Simulation summary

We ran PBEsol on anatase (TiO$_2$)_8 containing 1 substitutional Si at Ti positions ((101)-oriented film under 0% biaxial strain, space group P$\bar{4}$2m, axes of the ideal anatase cell, single domain, 0 K, constant strain) (remark: the same calculation in r2SCAN+rVV10 missed its lab check) and found that its mean static relative permittivity is 38.8, its total (electronic + ionic) out-of-plane dielectric constant is 42.9, its static dielectric tensor component ε$_{aa}$ is 45.6, its static dielectric constant along b is 45.6 and its static relative permittivity along the c axis is 25.2.
When aqueous [In(C4H5NO4)(H2O)3]⁺ (octahedral, singlet, ligand bound by 1 amine N and 2 carboxyl O; ligand, in any protonation state: L-aspartate) is calculated with B3LYP-D4/C-PCM with no outer waters, the shortest indium–carboxyl oxygen bond length is 2.149 Å, the maximum bond length d(In–O) to the ligand's carboxyl oxygen is 2.176 Å, the d(In–N_amine) is 2.236 Å, the shortest In–OH2 bond length is 2.214 Å and the In–H2O bond length (max) is 2.233 Å.